Within r2SCAN+rVV10, wurtzite BeO with Mg on 8.33% of the cation sites (stress-free, one quasi-random Be44Mg4O48 cell) (remark: not checked against measurements) is found to have a c-axis longitudinal acoustic velocity with piezoelectric stiffening of 11.83 km s⁻¹.
Within optB88-vdW//rev-vdW-DF2, isomerization of the cyclic adsorbate cyclo[C(CHC)CCCHCH]* to ring-opened CCHCHC(C)CHC* on Rh(211) (remark: not checked against measurements) is found to have a ΔE_rxn (species adsorbed separately) of -0.39 eV.
Within PBEsol + Boltzmann transport with a constant mean free path, antiperovskite Sc3InN (Pm-3m) (r2SCAN structure) (remark: not checked against measurements) is found to have a transverse orbital magnetoresistance Δρ/ρ at Bλ = 100 T nm (averaged over three axes) of 0.15 %, a transverse orbital magnetoresistance Δρ/ρ at Bλ = 1000 T nm (averaged over three axes) of 9.1 %, a longitudinal orbital magnetoresistance Δρ/ρ at Bℓ = 100 T nm, averaged over three axes of 0.018 % and a longitudinal orbital magnetoresistance Δρ/ρ at Bℓ = 1000 T nm, averaged over three axes of 0.67 %.
the bcc W(110) / 7 atomic planes of Ta-terminated rock-salt TaN(111) / fcc Cu(111) junction (bottom-to-top order, 10:9:12 commensurate interface supercell (surface cells per layer), max. strain 4.1%, layer-to-layer twist of close-packed rows 0°, then 29°) was studied in LAK + Landauer transport (remark: the same calculation in r2SCAN missed its lab check on sharp joins of pure metals; an idealized interface; a lower structure may exist), where its area-specific resistance equals 3.59 fΩ m², its mean electron reflectance for upward incidence from the lower W equals 71.1 %, its average probability that an electron coming from the upper Cu is reflected equals 80.9 % and its Landauer G/A equals 0.2118 ×10¹⁵ S/m².
Within r2SCAN+rVV10, the tetragonal P42/nmc phase of Hf0.5Zr0.5O2 with 1.56% of the O sublattice left vacant without charge compensation (on a (111) polar-phase template at 0% epitaxial strain, in its own energetically favored orientation, one Hf16Zr16O63 quasirandom configuration) (remark: this method missed its lab check) is found to have a mean static dielectric constant at fixed strain of 60.5, a zero-frequency out-of-plane permittivity, strain-clamped, with the fourfold axis roughly 55° from the film normal of 66.1, an ε_min^S (static, smallest principal value) of 17.7, an intermediate principal clamped static permittivity ε^S of 71.1 and an ε_max^S (static, largest principal value) of 92.7.
An F atom (in CF2; bonded to C; one of 2 alike) of reacted CF2 (inserted into a surface Ge-Si bond) on Si0.5Ge0.5(100)-(2×1), with one H on each dimer atom (coverage 0.82 per nm²) was studied in r2SCAN on r2SCAN+rVV10 geometries (remark: one random arrangement of the alloy; other products may be lower), where its Bader charge on F in the ground state equals -0.67 e, its Bader charge of F with the core hole (hole charge included) equals 0.04 e and its adsorbate Bader electron gain in the core-hole state (overstates charge transfer) equals 0.41.
the gas-phase reaction AlI3 + HF → AlFI2 + HI was studied in ωB97M(2)//PBE0-D3(BJ) (remark: not checked against measurements; the reactants first form a complex; the barrier from the reactants' complex may be much higher), where its single-step enthalpy of the transition state relative to separated reactants at 298 K equals -22.8 kJ mol⁻¹.
the gas-phase dissociative ionization e⁻ + tBuCOOH → tBu⁺ + HOCO + 2 e⁻ (parent molecule: pivalic acid) was studied in CCSD(T)//ωB97X-D3(BJ), where its E_th (thermochemical, 0 K) equals 10.71 eV.
Within rev-vdW-DF2, Al(CH3CH(CH2)CH3)(dmap) adsorbed on Al-terminated θ-CuAl2(001) (dmap: 1-dimethylamino-2-propoxide) is found to have an Al–N bond length in the adsorbate of 2.13 Å and a maximum C–N bond distance in the adsorbate of 1.49 Å.
Within DD-PBE0 on HSE06 geometries, N_i in 3C-SiC (3C polytype, charge +2, spin 1/2, about C2v symmetry, nucleus: Si with 4 C at 1.86 to 1.89 Å, 4.38 Å from the atom with the most spin, mean of 4 alike) (remark: the isotropic part lacks core polarization) is found to have a Si-29 contact hyperfine constant of -5.31 MHz and a ²⁹Si dipolar hyperfine coupling T (A∥ = a_iso + 2T) of -1.08 MHz.
free-standing pentagonal PdSe2 ML with S on one Se site was studied in r2SCAN+rVV10 (remark: not checked against measurements), where its formation energy when neutral (from α-S and solid Se) equals -0.02 eV.
Within HISS, Ga on Si's site next to Pt on Si's site in diamond cubic Si (Fd-3m) (net spin 1 μB at charge 0 and 0 μB at charge -1) (remark: the spin is unsure; from an extrapolated curve; such barriers missed their lab check, and real ones can be far lower) is found to have a classical electron trapping barrier from configuration-coordinate potential energy curves, defect charge 0 before capture of 0.16 eV.
Within ωB97M-V/SMD//B3LYP-D4, the aqueous cleavage of the Si-O bond of SiH3-OSiH3 (a cluster model of hydrogen silsesquioxane) by OH⁻ (3 further explicit waters, etchant at 1 mol/L, associative path) (remark: this method missed its lab check) is found to have an electronic complexation energy (reactant complex minus separated reactants) of -18.5 kJ mol⁻¹, an E_el(TS1) − E_el(separated reactants) for Si–O bond formation with H transfer of -25.3 kJ mol⁻¹, an electronic energy of the intermediate adduct with respect to the isolated reactants of -65.7 kJ mol⁻¹, an E_el(TS2, Si–O cleavage) − E_el(separated reactants) of -53.6 kJ mol⁻¹ and an E_el(product complex) − E_el(separated reactants) of -66.3 kJ mol⁻¹.
Within RPBE//r2SCAN+rVV10, the reaction O-SiH(NMe2)2* + NH2 → O-Si(NMe2)2* + NH3 (hydrogen abstraction by a radical; following O-H* + SiH(NMe2)3 → O-SiH(NMe2)2* + HNMe2; the grafted Si is bonded to one O of the surface) on α-cristobalite SiO2(101) with a single-silanol surface concentration of 4.9 × 10¹⁴ cm⁻² (1.63 nm² supercell) (remark: not checked against measurements; depends by tenths of an eV on whether the radical is hydrogen-bonded; depends on whether the radical takes a hydrogen bond) is found to have a forward barrier from the adsorbed state of -0.01 eV, an E_TS relative to the separated reactants of -0.23 eV, an E(TS) − E(adsorbed products) of 0.81 eV and an effective barrier with desorption included (largest climb from any state to a later one along the reaction path) of 0.23 eV.
Sn_Si in β-Si3N4 (charge 0, atom: N with 2 Si at 1.70 Å and 1 Sn at 1.97 Å, 2.0 Å from the defect) was studied in r2SCAN ΔSCF (remark: such values missed their lab check), where its N 1s binding energy shift with respect to the corresponding site in the pristine bulk equals -0.34 eV, its N 1s core-level binding energy shift relative to the average over N sites in the perfect crystal equals -0.24 eV, its initial-state component of the nitrogen 1s XPS chemical shift, referenced to the same crystallographic site in the defect-free host equals -0.11 eV and its final-state term of the N 1s CLS (referenced to the equivalent site in the defect-free bulk) equals -0.23 eV.
the gas-phase dissociation AlCl3(thf)⁻ (in loosely held pieces) → AlCl3⁻ + THF (thf: tetrahydrofuran) was studied in ωB97M-V//ωB97X-D3(BJ) (remark: not checked against measurements; the ion is at best metastable; a dipole-bound anion wouldn't show in this basis), where its D(0 K) equals 0.33 eV.
Within LAK ΔSCF on r2SCAN geometries, a Ga atom (neighbours O at 1.80, 1.85 and 1.96 Å; H at 1.56 Å; nearest metal Zn at 2.81 Å; 1.56 Å from the defect) at interstitial H (charge -1; as H on metal; nearest metals Ga at 1.6 Å, In at 2.5 Å, In at 2.5 Å, Zn at 2.6 Å and Ga at 2.6 Å) in low-density a-InGaZnO4 (ρ = 5.53 g/cm³) (remark: not checked against measurements; a learned potential made the glass; usually not the lowest form at this charge; without the cell's charged background, about 0.2 eV higher per unit of positive charge) is found to have a Ga 2p chemical shift in binding energy, referenced to the average of all Ga sites in the defect-free film of -0.43 eV.
Within r²SCAN, a Zn atom (bonded to 4 O; 2.72 Å from the defect) at an O vacancy (charge +2; the missing O was bonded to 3 In; nearest metals In at 2.2 Å, In at 2.5 Å, Ga at 2.7 Å, Zn at 2.7 Å and Zn at 2.8 Å) in In-Ga-Zn oxide (amorphous, 2:1:1 metal atomic ratio) (remark: not checked against measurements; a learned potential made the glass; includes a lasting rearrangement of the glass; without the cell's charged background, about 0.2 eV higher per unit of positive charge; with the core hole its sign may differ) is found to have an initial-state zinc 1s core-electron binding energy minus its mean value in the film without defects of -0.07 eV and an initial-state ΔBE(Zn 1s) vs. the same atom without the defect of -0.02 eV.
initially bare wurtzite ZnO(10-10), after adsorbing 1.5 HCl per nm² (1.34 nm² cell) was studied in r2SCAN+rVV10 (remark: from a provisional projection), where its ⟨ICOHP⟩ of intact O–Zn back bonds, before modification, surface O sites taking up 1 added H equals -2.56 eV and its mean ICOHP of the intact O–Zn back bonds after modification, for surface O bonded to 1 added H equals -1.73 eV.
Within rev-vdW-DF2, P_Se defect in a free-standing GaSe monolayer (remark: not checked against measurements) is found to have a formation energy when neutral (from black P and solid Se) of 1.63 eV.
Within r2SCAN-D4//ωB97X-D3(BJ), the gas-phase dissociative electron attachment e⁻ + AlCpCl2 → AlCpCl + Cl⁻ (remark: not checked against measurements) is found to have an E_th (thermochemical, 0 K) of 1.18 eV.
An H atom (neighbours Ga at 1.60 Å (which has 3 O), Zn at 1.92 Å (3 O); nearest O at 2.68 and 2.74 Å) at an O vacancy holding two H (charge +1; as two H on metals; the missing O was bonded to 2 Ga and 2 Zn; nearest metals Ga at 2.2 Å, Zn at 2.4 Å, Ga at 2.4 Å, Zn at 2.6 Å and Ga at 3.6 Å) in amorphous Ga-Zn-O with Ga:Zn = 2:1 was studied in r²SCAN (remark: a learned potential made the glass; this form is never the stable one in HSE06), where its isotropic hyperfine coupling a_iso(¹H) equals -0.2 MHz, its ¹H A-tensor principal value (smallest by absolute value) equals -1.3 MHz, its ¹H hyperfine coupling tensor principal component (intermediate in magnitude) equals -1.6 MHz and its principal ¹H hyperfine coupling constant of greatest magnitude equals 2.4 MHz.
Ge on Ga's site at the coherent twin boundary on (111) in GaP (F-43m) (a rotation twin, charge +1) was studied in PBEsol on rescaled r2SCAN geometries (VASP) (remark: not checked against measurements; uncertain by about 0.005 eV from the potential step across the fault), where its dopant segregation energy at the site closest to the fault plane, taken from the side of the polar fault with the lower dopant energy, negative values meaning segregation is favored equals 0.000 eV and its minimum segregation energy over sites near the planar fault, for the side of the polar fault on which the defect has the lower energy, negative if bound to the fault equals -0.005 eV.
The reaction Ta(NMe2)5 → Ta(NMe2)4* + NMe2* (Ta(NMe2)5 = pentakis(dimethylamido)tantalum) at a full inhibitor layer of bis(dimethylamino)dimethylsilane (bound by SiMe2(NMe2)2 → SiC4H12N* + C2H6N*; 1.3 per nm²), less one molecule per cell, on bare W(110) (1.48 nm² cell, gas at 10 Pa) was studied in transition-state theory on optB88-vdW//r2SCAN+rVV10 (remark: not checked against measurements; its electronic state is in doubt; with estimated vibrations), where its log10 of the net turnover frequency in s⁻¹ at 150 °C, neglecting competing reactions equals -5.3, its log10 of the net turnover frequency in s⁻¹ at 250 °C, neglecting competing reactions equals -5.4 and its log10 of the net turnover frequency in s⁻¹ at 350 °C, neglecting competing reactions equals -5.6.
the gas-phase dissociative ionization e⁻ + BMe3(PH3) → BMe3 + PH3⁺ + 2 e⁻ was studied in PBE0-D3(BJ)//ωB97X-D3(BJ) (remark: not checked against measurements), where its E_th (thermochemical, 0 K) equals 9.88 eV.
Within r²SCAN, an interstitial O2 molecule in amorphous In-Ga-Zn oxide (In:Ga:Zn = 5:1:6) (at a site beside a void where it rests at charge 0 as a triplet O2 molecule, with O bonded to In at 2.64 Å, and O bonded to Zn at 2.29 Å, Zn at 2.38 Å, Fermi level at the conduction band minimum, against O2 gas) (remark: a learned potential made the glass; not checked against measurements, and a related check on crystals missed; without dispersion; one site in one model; includes a lasting rearrangement of the glass) is found to have an energy required to form the defect in charge state -1 of 0.40 eV and an energy required to form the defect in charge state -2 of -0.05 eV.
Within r2SCAN-D4//ωB97X-D3(BJ), the Al(CH3)2Cl···SiH3 pre-reaction complex for gas-phase abstraction leading to Al(CH3)2 + SiH3Cl (spin-1/2 state) (remark: not checked against measurements) is found to have an enthalpy relative to the separated reactants at 298 K of -36.2 kJ mol⁻¹.
anatase TiO2 with 1 Ga for Ti and 1 Cl for O in 8 formula units (lowest arrangement found, stress-free, space group P1) was studied in GGA-PBEsol (remark: not checked against measurements), where its calculated E_gap equals 2.53 eV.
Nb3B4 (Immm) (crystal structure from r²SCAN, cell edges a, b, c in order of increasing length) was studied in r²SCAN, where its G/A (ballistic) across (111) equals 0.729 ×10¹⁵ S/m².
the reaction RuO(Cp)* → Ru(Cp)* + O* on Ru(0001) was studied in rev-vdW-DF2 (remark: this method missed its lab check), where its E_a from the adsorbed reactant equals 0.15 eV.
the reaction Mo(NH2)Cl4* → Mo(NH)Cl4* + H* on Mo/N-terminated β-Mo2N(001) was studied in RPBE//rev-vdW-DF2, where its E_a from the adsorbed reactant equals 1.39 eV.
Within rev-vdW-DF2, cyclo[CCHCHCHCH]* on Si-terminated C54-TiSi2(111) (remark: this method missed its lab check; the surface itself rearranges) is found to have a formation energy w.r.t. CH4(g) + H2(g) of 5.61 eV.